Simulation summary

When a Sn-vacancy complex in diamond (carbon) (charge +1, spin 1/2, about C2h symmetry, nucleus: C with 4 C at 1.54 to 1.55 Å, 2.41 Å from the atom with the most spin, mean of 2 alike) is calculated with PBEsol on HSE06 geometries (remark: not a gapped ground state in this method), the isotropic HFCC for ¹³C is 8.76 MHz, the dipolar part of the ¹³C hyperfine interaction, (A∥ − A_iso)/2 is 2.00 MHz and the site spin magnetisation (Voronoi-cell integration) is 0.014 electrons.
We ran PBEsol on r²SCAN geometries on Sb substituting for Si in cubic CoSi₂ (cobalt disilicide) (Fm3̄m, #225) (element-rich limits at μ_i = μ_i(pure element) or where a vacancy formation energy reaches zero, other compounds neglected) (remark: not checked against measurements) and found that its heat of solution of bulk antimony at the Co-rich limit is 0.86 eV and its heat of solution of bulk antimony at the Si-rich limit is 1.72 eV.
When (Sr, Ta):Hf₀.₅Zr₀.₅O₂, antipolar orthorhombic Pbca, Sr/(all cations) = 6.25%, Ta/(all cations) = 12.5% (cell and ions relaxed to zero stress, single Hf₁₃Zr₁₃Ta₄Sr₂O₆₄ SQS cell) is calculated with HSE06 on r²SCAN+rVV10 geometries (remark: not checked against measurements), the offset of the highest occupied level from that of the polar Pca2_1 phase, aligned at the anions is 0.36 eV and the conduction band minimum relative to that of the polar Pca21 phase (aligned at the anions) is -0.15 eV.
We ran HSE06 on r²SCAN geometries on an O atom (bonded to 2 In and 1 Ga; 2.95 Å from the defect) at interstitial H (charge -1; as H on metal; nearest metals In at 1.8 Å, In at 2.3 Å, In at 2.7 Å, In at 3.0 Å and Ga at 3.2 Å) in In-Ga-Zn oxide (amorphous, 3:1:1 metal atomic ratio) (remark: such values missed their lab check; a learned potential made the glass; usually not the lowest form at this charge) and found that its ¹⁷O NMR quadrupolar coupling parameter C_Q is 3.33 MHz.
We ran RPBE on a single Hf adatom at a B step (with a triangular microfacet) of Ti(0001) (remark: the same calculation in r2SCAN+rVV10 missed its lab check on barriers; the adatom is metastable, as it's lower once it enters or rearranges the surface) and found that its hop barrier on the terrace at the top of the step is 0.019 eV, its hop barrier for an adatom attached at the step's foot, moving along the step is 0.239 eV, its activation energy for hopping down over the step edge, starting at the upper edge is 1.590 eV, its Ehrlich–Schwöbel barrier via hopping (saddle-point energy at the step minus that on the terrace) is 1.450 eV, its exchange barrier for interlayer transport down the step, measured from the upper-edge site is 0.409 eV and its Schwoebel barrier for exchange at the step edge (descent saddle less terrace saddle) is 0.269 eV.
When an O atom (bonded to 2 Ga and 1 Zn; 3.83 Å from the defect) at an O vacancy (charge +2; the missing O was bonded to 4 Zn; nearest metals Zn at 2.2 Å, Zn at 2.6 Å, Zn at 2.8 Å, Ga at 3.1 Å and Zn at 3.3 Å) in amorphous Ga-Zn-O with Ga:Zn = 1:2 is calculated with HSE06 on r²SCAN geometries (remark: such values missed their lab check; a learned potential made the glass; includes a lasting rearrangement of the glass), the ¹⁷O NMR quadrupolar coupling parameter C_Q is 5.18 MHz.
When the intermediate species in Al–N bond rupture via HF attack on Al(NH₂)₂(NH₃)-NHAl(NH₂)₂(NH₃) (a molecular model of AlN) in aqueous medium (3 further explicit waters, etchant at 1 mol/L, a path on which the metal first binds the new group; at this point: with the bond whole and a new group other than water on the metal) is calculated with B3LYP-D4/C-PCM, the aluminum–nitrogen separation along the bond to the leaving group is 2.024 Å.
When an O atom (bonded to 2 Ga and 2 Zn; 3.23 Å from the defect) at an O vacancy holding one H (charge -1; as H on metal; the missing O was bonded to 2 Ga and 1 Zn; nearest metals Ga at 1.4 Å, Ga at 2.1 Å, Zn at 2.6 Å, Ga at 2.9 Å and Ga at 3.1 Å) in In-Ga-Zn oxide (amorphous, 1:2:1 metal atomic ratio) is calculated with LAK on r²SCAN geometries (remark: such values missed their lab check; a learned potential made the glass; it may ionize in a larger cell; metals trap two of the electrons, and in HSE06 such forms are almost never as stable as charge +1), the ¹⁷O NMR quadrupolar coupling parameter C_Q is -2.83 MHz.
When cation-codoped polar orthorhombic HfO₂ containing Sc (6.25% of cation sites) and P (6.25% of cation sites) (unstressed, one Hf₂₈Sc₂P₂O₆₄ SQS, +P to −P along the lowest unconstrained path located, 32 f.u. switched) is calculated with r²SCAN+rVV10 (remark: not checked against measurements; the path passes a structure below both polar states; its saddle is one of uniform reversal), the polarization switching barrier is 25.5 meV per formula unit.
We ran LAK on r²SCAN geometries on an H atom (neighbours Ga at 1.60 Å (which has 4 O); nearest O at 2.34 and 2.55 Å) at interstitial H (charge -1; as H on metal; nearest metals Ga at 1.6 Å, Ga at 2.9 Å, In at 2.9 Å, In at 3.0 Å and Ga at 3.2 Å) in amorphous In-Ga-O with In:Ga = 3:1 (remark: such values missed their lab check, which had only other elements; a learned potential made the glass; usually not the lowest form at this charge) and found that its ²H NMR quadrupolar coupling parameter C_Q is 0.061 MHz and its quadrupolar asymmetry parameter η_Q is 0.07.
We ran HSE06 on Ti on Hf's site next to Zr on Hf's site in HfO2 (Pca21) (charge -2, spin 1, about C1 symmetry, nucleus: O with 1 Zr at 2.03 Å, 1 Hf at 2.04 Å and 1 Ti at 2.15 Å, 2.15 Å from the atom with the most spin) (remark: the electron may be partly the host's own) and found that its isotropic ¹⁷O hyperfine constant A_iso is 3.80 MHz, its A_dip(¹⁷O) (A∥ = A_iso + 2A_dip) is -0.27 MHz, its site spin magnetisation (Voronoi-cell integration) is 0.033 electrons, its site-projected net spin of s character (PAW sphere) is -0.001 electrons and its spin-up minus spin-down p occupation in the atom's PAW sphere is -0.005 electrons.
We ran optB88-vdW//rev-vdW-DF2 on the reaction Rh(EtCp)(CO)2(g) + 0.4565 (CH3)3CNH2(g) → Rh(s) + 1.196 cyclo[C(CHCH3)CHCHCHCH](g) + 2 HCHO(g) + 0.4565 HCN(g) (remark: this method missed its lab check, putting depositions too far uphill) and found that its reaction energy from total electronic energies is 3.53 eV, its thermodynamic driving force as ΔG of reaction at 200 °C, each gas at 1 bar is 1.63 eV, its thermodynamic driving force as ΔG of reaction at 300 °C, each gas at 1 bar is 1.30 eV and its thermodynamic driving force as ΔG of reaction at 400 °C, each gas at 1 bar is 0.96 eV.
We ran PBE0-D3(BJ)/SMD//B3LYP-D4 with 12 explicit outer waters on the ligand exchange [VO(H₂O)₅]²⁺ + C₅H₇O₂⁻ ⇄ [VO(C₅H₇O₂)(H₂O)₃]⁺ + 2 H₂O in aqueous medium (ligand, in any protonation state: acetylacetonate) (remark: the same calculation in ωB97M-V/SMD missed its lab check; the method's mean absolute error on like measurements is 3.3 log units; a structure keeps a stray imaginary mode) and found that its base-10 logarithm of the binding constant K at 25 °C is 15.2.
When a C atom (in C5HF6O2; bonded to H and 2 C) of reacted hexafluoroacetylacetone (enol) (split into C5HF6O2 (on Ti) and H (on O)) on bare rutile TiO2(110) (coverage 0.87 per nm²) is calculated with r²SCAN+rVV10 (remark: other products may be lower), the C-H bond distance is 1.08 Å, the d_C-C is 1.39 Å and the height h above the top non-H atom of the adsorbate-free slab is 2.2 Å.
When an O atom (bonded to 3 Ga; 3.71 Å from the defect) at an O vacancy (charge +2; the missing O was bonded to 3 In and 1 Ga; nearest metals In at 2.4 Å, In at 2.5 Å, In at 2.5 Å, Ga at 2.5 Å and Ga at 3.2 Å) in amorphous In-Ga-Zn oxide (In:Ga:Zn = 1:4:1) is calculated with LAK on r²SCAN geometries (remark: such values missed their lab check; a learned potential made the glass; includes a lasting rearrangement of the glass; the sign means little, as η is near 1), the ¹⁷O NMR quadrupolar coupling parameter C_Q is -4.16 MHz.
We ran rev-vdW-DF2 on the band of the rock of CH3 bonded to Hf (the lower in wavenumber of 2 such; one mode per cell) at the reacting site after the step O-H* + Hf(MeCp)2Me(OMe) → O-Hf(MeCp)2Me* + MeOH on α-cristobalite SiO2(101) with 4.9 single silanols per nm² (1.6 nm² cell) (remark: such values missed their lab check in r2SCAN+rVV10; the product may have lower forms) and found that its wave number (harmonic) is 586 cm-1.
We ran HISS on a defect pair of Mg substituting for Si and antisite Si on the C sublattice in 4H-silicon carbide (P6₃mc, #186) (Si at the h site, C at the k site, total moment 1 μB for q = +1 and 0 μB for q = 0, metastable geometry for q = 0) (remark: it has rearranged away from the named sites; one charge is never the lowest (negative U); such barriers missed their lab check, and real ones can be far lower) and found that its ΔE_b for electron capture, q = +1 (classical, from potential energy curves along the configuration coordinate) is 1.79 eV and its Marcus barrier for electron capture in charge state +1 is 1.13 eV.
When the splitting of surface-bound HI into hydrogen and iodine adatoms on the (0001) face of ruthenium already carrying 6.9 CH₃ per square nanometer (1.02 nm² surface supercell) is calculated with r²SCAN+rVV10//rev-vdW-DF2 (remark: the same calculation in rev-vdW-DF2 missed its lab check on clean surfaces' barriers; the saddle has no imaginary mode on a rigid slab; any barrier to entering the layer is left out; the saddle is mainly another motion than the bond's breaking), the E_TS − E(gas-phase reactant) is -0.04 eV.
We ran ωB97M-V/SMD//B3LYP-D4 on the first intermediate in the aqueous cleavage of the B-O bond of BF2-OSi(OH)3 (a cluster model of borosilicate glass) by HF2⁻ with NH4⁺ (3 further explicit waters, etchant at 1 mol/L, its parts already together, associative path; at this point: adduct) and found that its B(central)–O(leaving) Wiberg index is 0.77, its partial charge on the central B from IAO population analysis is 1.06 e and its leaving-oxygen IAO charge is -0.92 e.
We ran HISS on a vacant O site near the interface of orthorhombic-phase Hf₀.₅Zr₀.₅O₂(100) on amorphous SiO₂ (5.9 Å into the orthorhombic Hf0.5Zr0.5O2 from interface 1, total charge +2, reaction: H in the O vacancy + H on a nearby anion → the vacancy + H2) (remark: one path at one site in one model; not checked against measurements) and found that its backward barrier is 0.15 eV.
We ran ωB97X-D3(BJ) on gaseous NiBrCl and found that its dipole moment μ is 0.29 D.
When C on N's site next to C on N's site in wurtzite AlN (P63mc) (in its lowest form at each charge) is calculated with r2SCAN (remark: the spin is unsure; not checked against measurements), the trace of the relaxation volume tensor for q = +2, E_F at the VBM is 11.9 Å^3, the relaxation volume of the defect with charge +2, electron chemical potential at the CBM is 25.4 Å^3, the change in formation energy per unit tensile biaxial strain in the (001) plane for charge state +2 with the Fermi level at the valence band maximum is -74 meV/%, the lowest slope of formation energy vs. tensile strain among defect orientations, uniaxial stress along [100], charge +2, Fermi level at the valence band maximum is -42 meV/% and the max. dE_f/dε over orientations (uniaxial stress ∥ [100], tensile ε > 0, q = +2, E_F = E_VBM) is 5 meV/%.
We ran PBEsol on r²SCAN geometries on Sc migration by the vacancy mechanism in Ni2Al3 (P-3m1) (starting from Sc on Ni's site and a vacancy of Ni, whose lowest pair has Sc moved to Al's site) (remark: the same calculation in r2SCAN missed its lab check; may not be converged with the cell's size; an upper bound) and found that its diffusion activation energy at constant vacancy concentration is 0.87 eV.
When a defect pair of Ga substituting for Zr and Ge substituting for Zr in baddeleyite (zirconium dioxide) (net charge -1 e) is calculated with r2SCAN, the net Bader charge of one oxygen atom located 3.0 Å from the centre of the defect is -1.33 e, the net Bader charge of one oxygen atom located 3.4 Å from the centre of the defect is -1.30 e, the net Bader charge of one oxygen atom located 3.7 Å from the centre of the defect is -1.34 e, the net Bader charge of one oxygen atom located 3.8 Å from the centre of the defect is -1.30 e, the net Bader charge of one oxygen atom located 3.9 Å from the centre of the defect is -1.31 e and the net Bader charge of one zirconium atom located 3.9 Å from the centre of the defect is 2.66 e.